Relaxed structures from a DFT study of Bi on Zn's site in MgZn7Se8 (F-43m)

They can include metastable forms and reference structures, such as a clean host or a free molecule. Learned potentials proposed many of the starting structures, and made any amorphous part.

A periodic cell (BiMg4Se32Zn27, net moment 1 μB), relaxed in HSE06:
64
Lattice="0 11.4043 0 -11.4043 0 0 0 0 11.4043" pbc="T T T"
Zn -2.862 2.821 0.004
Zn -8.584 8.544 0.004
Zn -2.872 8.534 0.018
Mg -0.017 11.389 0.003
Se -9.962 1.444 1.445
Se -4.278 1.372 1.397
Se -1.39 4.248 1.374
Se -10.033 7.128 1.397
Se -7.157 10.015 1.374
Se -7.178 4.228 1.452
Se -4.27 7.135 1.466
Se -1.473 9.933 1.458
Zn -5.775 2.726 2.782
Zn -0.018 2.823 2.843
Zn -8.679 5.631 2.783
Zn -2.801 5.67 2.786
Zn -5.735 8.605 2.786
Zn -8.583 11.387 2.844
Zn -0.034 8.532 2.857
Zn -2.873 11.371 2.857
Se -4.055 3.949 4.038
Se -7.455 7.35 4.039
Se -7.201 1.425 4.259
Se -1.411 1.373 4.26
Se -9.981 4.204 4.259
Se -1.482 7.135 4.254
Se -4.27 9.924 4.255
Se -10.032 9.994 4.26
Bi -5.293 6.111 5.281
Zn -11.394 0.011 5.703
Zn -8.554 2.852 5.747
Mg -0.01 5.689 5.702
Zn -2.8 8.605 5.719
Mg -5.717 11.396 5.702
Zn -2.797 2.727 5.756
Zn -8.679 8.608 5.757
Se -9.99 1.416 7.132
Se -7.147 4.259 7.128
Se -1.391 10.015 7.141
Se -4.274 1.426 7.184
Se -1.469 4.228 7.16
Se -9.98 7.132 7.185
Se -7.177 9.937 7.161
Se -4.052 7.354 7.441
Zn -5.764 2.853 8.535
Zn -8.554 5.642 8.535
Zn -0.007 2.831 8.558
Zn -0.019 8.546 8.567
Zn -8.574 11.399 8.558
Zn -2.861 11.386 8.567
Zn -2.797 5.632 8.663
Zn -5.774 8.608 8.663
Se -1.463 1.442 9.948
Se -9.964 9.943 9.948
Se -7.149 1.416 9.971
Se -4.274 4.204 9.963
Se -9.99 4.256 9.971
Se -7.202 7.132 9.964
Se -1.411 7.129 10.017
Se -4.276 9.994 10.017
Zn -5.722 0.012 11.377
Zn -8.574 2.832 11.39
Zn -11.393 5.684 11.377
Mg -5.718 5.688 11.398

A periodic cell (BiMg4Se32Zn27, charge +3), relaxed in HSE06:
64
Lattice="0 11.4043 0 -11.4043 0 0 0 0 11.4043" pbc="T T T"
Zn -8.57 2.834 0.013
Zn -0.01 5.709 0.003
Zn -5.695 11.394 0.003
Se -4.264 1.422 1.413
Se -7.156 4.248 1.43
Se -1.425 4.26 1.421
Se -9.982 7.14 1.412
Se -4.233 7.171 1.419
Se -7.145 9.978 1.42
Se -1.447 9.957 1.442
Se -9.95 1.454 1.459
Zn -5.792 2.755 2.747
Zn -8.651 5.61 2.746
Zn -2.747 5.816 2.743
Zn -5.588 8.657 2.742
Zn -8.568 0.002 2.839
Zn -2.826 0.006 2.821
Zn -11.403 2.836 2.84
Zn -11.398 8.578 2.821
Se -7.159 1.442 4.24
Se -9.963 4.245 4.24
Se -4.178 4.215 4.176
Se -7.189 7.225 4.175
Se -1.424 7.17 4.229
Se -4.234 9.98 4.229
Se -1.419 1.423 4.259
Se -9.981 9.985 4.258
Zn -8.674 2.73 5.605
Zn -2.749 8.655 5.582
Mg -5.697 0.002 5.693
Mg -11.403 5.707 5.693
Bi -5.728 5.674 5.721
Zn -0.009 11.394 5.689
Zn -2.75 2.753 5.791
Zn -8.651 8.653 5.79
Se -10 1.404 7.148
Se -1.426 9.976 7.138
Se -4.243 1.441 7.156
Se -1.435 4.247 7.152
Se -9.962 7.159 7.155
Se -4.181 7.221 7.182
Se -7.156 9.969 7.151
Se -7.261 4.144 7.257
Zn -2.842 -0.001 8.563
Zn -0.017 2.832 8.566
Zn -2.751 5.609 8.645
Zn 0.001 8.561 8.563
Zn -5.793 8.652 8.643
Zn -8.571 11.386 8.566
Zn -5.608 2.729 8.671
Zn -8.675 5.795 8.671
Se -1.463 1.453 9.945
Se -9.951 9.94 9.945
Se -7.155 1.404 9.994
Se -10 4.249 9.995
Se -4.244 4.244 9.958
Se -1.419 7.141 9.975
Se -7.159 7.16 9.957
Se -4.263 9.984 9.975
Mg -11.397 0.006 11.394
Zn -2.842 2.835 11.399
Mg -5.697 5.708 11.398
Zn -8.569 8.561 11.397
Zn -2.826 8.578 11.393

A periodic cell (BiMg4Se32Zn27, charge +3), relaxed in DD-RSH-CAM with forces of up to 0.14 eV/Å left:
64
Lattice="0 11.4043 0 -11.4043 0 0 0 0 11.4043" pbc="T T T"
Zn -8.57 2.834 0.011
Zn -0.011 5.708 0.004
Zn -5.696 11.393 0.004
Se -4.265 1.423 1.415
Se -7.148 4.256 1.423
Se -1.426 4.26 1.423
Se -9.982 7.139 1.414
Se -4.24 7.164 1.413
Se -7.145 9.976 1.422
Se -1.441 9.963 1.435
Se -9.956 1.448 1.453
Zn -5.794 2.757 2.748
Zn -8.649 5.609 2.747
Zn -2.748 5.818 2.743
Zn -5.586 8.657 2.743
Zn -8.568 0 2.838
Zn -2.825 0.007 2.82
Zn 0 2.836 2.839
Zn -11.397 8.579 2.82
Se -7.152 1.435 4.246
Se -4.191 4.226 4.19
Se -9.97 4.252 4.247
Se -7.179 7.212 4.189
Se -1.417 7.163 4.236
Se -4.241 9.987 4.236
Se -1.421 1.423 4.261
Se -9.981 9.983 4.26
Zn -8.675 2.73 5.602
Zn -2.749 8.655 5.581
Mg -5.696 0.002 5.693
Mg -11.402 5.708 5.693
Bi -5.726 5.675 5.719
Zn -0.01 11.393 5.691
Zn -2.751 2.755 5.792
Zn -8.649 8.652 5.791
Se -9.999 1.405 7.147
Se -4.25 1.434 7.148
Se -1.428 4.256 7.143
Se -9.969 7.153 7.147
Se -7.148 9.975 7.143
Se -1.428 9.975 7.138
Se -7.247 4.157 7.243
Se -4.194 7.208 7.172
Zn -0.016 2.833 8.566
Zn -2.752 5.608 8.643
Zn 0 8.561 8.563
Zn -5.794 8.65 8.641
Zn -8.571 11.387 8.565
Zn -2.841 11.403 8.564
Zn -5.605 2.728 8.672
Zn -8.676 5.798 8.671
Se -7.153 1.405 9.993
Se -1.456 1.446 9.952
Se -9.999 4.251 9.993
Se -4.25 4.251 9.965
Se -1.421 7.139 9.975
Se -7.151 7.153 9.964
Se -9.957 9.947 9.952
Se -4.265 9.983 9.975
Mg -11.397 0.006 11.394
Zn -2.841 2.835 11.4
Mg -5.696 5.708 11.397
Zn -8.569 8.562 11.398
Zn -2.825 8.579 11.392

A periodic cell (BiMg4Se32Zn27, charge +2, net moment 1 μB), relaxed in DD-RSH-CAM with forces of up to 0.11 eV/Å left:
64
Lattice="0 11.4043 0 -11.4043 0 0 0 0 11.4043" pbc="T T T"
Zn -8.563 2.84 0.009
Zn -0.006 5.706 0
Zn -5.698 11.398 0
Se -9.955 1.449 1.45
Se -4.262 1.416 1.407
Se -7.146 4.258 1.429
Se -1.416 4.263 1.412
Se -9.988 7.142 1.406
Se -4.248 7.157 1.425
Se -7.142 9.988 1.411
Se -1.443 9.962 1.438
Zn -8.561 0.004 2.84
Zn -2.837 0 2.831
Zn -11.399 2.844 2.841
Zn -5.766 2.767 2.76
Zn -8.638 5.637 2.759
Zn -2.766 5.776 2.761
Zn -5.629 8.638 2.761
Zn 0.001 8.568 2.831
Se -4.137 4.147 4.132
Se -7.258 7.267 4.131
Se -7.15 1.441 4.249
Se -9.963 4.254 4.25
Se -1.429 7.156 4.243
Se -4.249 9.975 4.243
Se -1.413 1.417 4.257
Se -9.987 9.992 4.257
Zn -8.653 2.75 5.634
Zn -2.768 8.636 5.621
Mg -5.699 0.005 5.694
Mg -11.4 5.705 5.694
Bi -5.726 5.679 5.718
Zn -0.006 11.398 5.691
Zn -2.764 2.767 5.763
Zn -8.637 8.639 5.762
Se -10.001 1.403 7.144
Se -4.253 1.44 7.146
Se -1.432 4.257 7.143
Se -9.963 7.15 7.146
Se -7.146 9.971 7.142
Se -1.417 9.986 7.134
Se -7.296 4.106 7.293
Se -4.138 7.265 7.251
Zn -2.844 0.003 8.556
Zn -0.012 2.839 8.559
Zn -2.765 5.636 8.633
Zn -8.653 5.764 8.65
Zn -11.4 8.559 8.555
Zn -5.767 8.639 8.631
Zn -8.564 11.391 8.558
Zn -5.637 2.749 8.652
Se -9.956 9.95 9.95
Se -7.15 1.403 9.996
Se -1.453 1.448 9.95
Se -10 4.254 9.996
Se -4.253 4.253 9.961
Se -7.15 7.15 9.959
Se -1.412 7.142 9.982
Se -4.262 9.992 9.982
Mg -11.398 0.005 11.394
Zn -2.843 2.841 11.396
Mg -5.698 5.706 11.396
Zn -8.562 8.559 11.394
Zn -2.835 8.569 11.399

A periodic cell (BiMg4Se32Zn27, charge +1), relaxed in DD-RSH-CAM with forces of up to 0.11 eV/Å left:
64
Lattice="0 11.4043 0 -11.4043 0 0 0 0 11.4043" pbc="T T T"
Zn -2.855 8.55 0.009
Se -9.963 1.443 1.437
Se -4.266 1.39 1.395
Se -7.161 4.246 1.433
Se -1.405 4.258 1.391
Se -10.017 7.141 1.394
Se -4.263 7.142 1.45
Se -7.148 10.001 1.389
Se -1.455 9.951 1.441
Zn -5.754 2.755 2.76
Zn -0.01 2.831 2.833
Zn -8.65 5.655 2.759
Zn -2.795 5.709 2.78
Zn -0.027 8.548 2.842
Zn -5.695 8.613 2.778
Zn -8.576 11.393 2.832
Zn -2.857 11.381 2.842
Se -4.111 4.054 4.092
Se -7.352 7.299 4.088
Se -7.166 1.428 4.24
Se -9.975 4.241 4.24
Se -4.263 9.939 4.25
Se -1.411 1.39 4.25
Se -1.467 7.141 4.25
Se -10.018 9.995 4.25
Zn -0.004 -0.001 5.692
Zn -8.63 2.775 5.653
Zn -2.778 2.757 5.735
Bi -5.678 5.73 5.665
Mg -0.007 5.697 5.691
Zn -8.649 8.629 5.734
Zn -2.792 8.613 5.685
Mg -5.707 11.398 5.691
Se -10 1.405 7.132
Se -4.257 1.43 7.149
Se -1.451 4.247 7.143
Se -9.974 7.148 7.148
Se -7.158 9.953 7.142
Se -1.403 10.002 7.134
Se -7.274 4.129 7.258
Se -4.103 7.302 7.342
Zn -0.012 2.839 8.549
Zn -8.565 11.394 8.549
Zn -5.668 2.776 8.616
Zn -8.628 5.735 8.615
Zn -2.773 5.657 8.637
Zn -5.748 8.631 8.636
Zn -0.007 8.556 8.558
Zn -2.848 11.397 8.559
Se -1.453 1.445 9.946
Se -9.959 9.953 9.945
Se -7.148 1.404 9.984
Se -4.255 4.242 9.96
Se -10.002 4.257 9.984
Se -7.163 7.148 9.96
Se -1.406 7.142 10.002
Se -4.264 9.998 10.003
Zn -5.708 0 11.393
Zn -8.569 2.837 11.397
Zn -2.849 2.832 11.4
Mg -5.707 5.698 11.398
Zn -0.003 5.697 11.393
Zn -8.573 8.556 11.398
Mg -0.006 11.399 11.393

A periodic cell (BiMg4Se32Zn27, charge -1), relaxed in DD-RSH-CAM with forces of up to 0.14 eV/Å left:
64
Lattice="0 11.4043 0 -11.4043 0 0 0 0 11.4043" pbc="T T T"
Mg -11.401 0.01 0.013
Zn -2.813 2.829 0.019
Zn -8.529 2.855 0.009
Zn -11.382 5.702 0.046
Mg -5.65 5.706 0.009
Zn -8.559 8.603 0.053
Se -4.23 1.372 1.392
Se -7.104 4.23 1.441
Se -1.395 4.268 1.426
Se -9.989 7.141 1.422
Se -1.465 9.939 1.413
Se -7.107 10.048 1.401
Se -9.936 1.457 1.451
Se -4.203 7.147 1.461
Zn -5.618 2.807 2.817
Zn -8.573 5.651 2.766
Zn -5.667 8.599 2.772
Zn -0.026 8.552 2.828
Zn -2.828 11.379 2.85
Zn -8.544 0.004 2.858
Zn -11.395 2.846 2.852
Zn -2.871 5.613 2.88
Se -7.394 7.38 4.013
Se -7.118 1.449 4.226
Se -9.927 4.249 4.244
Se -4.233 4.157 4.217
Se -1.426 7.116 4.221
Se -10.054 10.04 4.235
Se -1.393 1.404 4.254
Se -4.222 9.923 4.271
Zn -2.84 2.828 5.636
Mg -5.659 0.023 5.699
Zn -11.375 0.063 5.709
Zn -8.534 2.816 5.665
Mg -11.374 5.714 5.707
Zn -2.691 8.595 5.688
Zn -8.641 8.658 5.699
Bi -5.928 6.292 6.149
Se -9.961 1.456 7.134
Se -1.396 4.199 7.113
Se -7.226 10.075 7.111
Se -1.333 10.057 7.141
Se -4.192 1.436 7.159
Se -9.94 7.166 7.17
Se -7.258 4.123 7.308
Se -3.76 7.447 7.523
Zn -6.125 8.175 8.166
Zn -8.555 0.068 8.595
Zn -5.629 2.794 8.586
Zn -0.01 2.817 8.562
Zn -2.654 5.619 8.623
Zn -8.617 5.687 8.645
Zn -11.394 8.566 8.567
Zn -2.898 11.311 8.613
Se -1.461 1.416 9.947
Se -4.394 9.901 9.911
Se -7.099 1.438 10.011
Se -10.029 4.232 10.029
Se -4.195 4.247 9.959
Se -1.336 7.138 10.05
Se -9.933 9.982 9.967
Se -7.219 7.117 10.061
Zn -2.907 8.589 11.325
Zn -5.625 11.378 11.351

A periodic cell (BiMg4Se32Zn27, net moment 1 μB), relaxed in DD-RSH-CAM:
64
Lattice="0 11.4043 0 -11.4043 0 0 0 0 11.4043" pbc="T T T"
Zn -2.862 2.821 0.004
Zn -8.585 8.544 0.004
Zn -2.873 8.532 0.021
Mg -0.016 11.39 0.002
Se -9.968 1.438 1.439
Se -4.277 1.372 1.4
Se -7.17 4.236 1.446
Se -1.391 4.248 1.374
Se -10.033 7.129 1.4
Se -7.157 10.014 1.375
Se -4.279 7.126 1.462
Se -1.466 9.939 1.451
Zn -5.781 2.724 2.784
Zn -0.018 2.823 2.843
Zn -8.681 5.625 2.784
Zn -2.804 5.67 2.789
Zn -5.735 8.602 2.789
Zn -8.583 11.387 2.843
Zn -0.037 8.531 2.859
Zn -2.874 11.369 2.859
Se -4.061 3.947 4.044
Se -7.457 7.343 4.045
Se -7.198 1.416 4.268
Se -1.413 1.374 4.259
Se -9.99 4.208 4.268
Se -1.479 7.126 4.263
Se -4.279 9.927 4.263
Se -10.032 9.991 4.259
Bi -5.283 6.122 5.271
Zn -11.392 0.013 5.703
Zn -8.547 2.859 5.746
Mg -0.01 5.689 5.701
Zn -2.803 8.603 5.718
Mg -5.716 11.396 5.701
Zn -2.798 2.725 5.762
Zn -8.68 8.607 5.763
Se -9.986 1.42 7.132
Se -7.122 4.284 7.103
Se -1.391 10.015 7.141
Se -4.283 1.418 7.181
Se -1.463 4.236 7.152
Se -9.988 7.123 7.181
Se -7.169 9.943 7.153
Se -4.058 7.348 7.443
Zn -5.763 2.86 8.528
Zn -8.546 5.642 8.528
Zn -0.009 2.832 8.557
Zn -0.02 8.546 8.567
Zn -8.573 11.398 8.557
Zn -2.861 11.386 8.567
Zn -2.798 5.627 8.665
Zn -5.78 8.607 8.665
Se -7.149 1.421 9.966
Se -1.457 1.435 9.954
Se -4.283 4.208 9.972
Se -9.985 4.256 9.966
Se -7.199 7.122 9.972
Se -1.414 7.13 10.017
Se -9.97 9.949 9.954
Se -4.275 9.992 10.017
Zn -5.722 0.015 11.374
Zn -8.572 2.833 11.391
Zn -11.391 5.684 11.375
Mg -5.717 5.688 11.397
